DFT results

Calculations on PCl5 in P21/c with optB88-vdW yield a computed bandgap of 2.32 eV.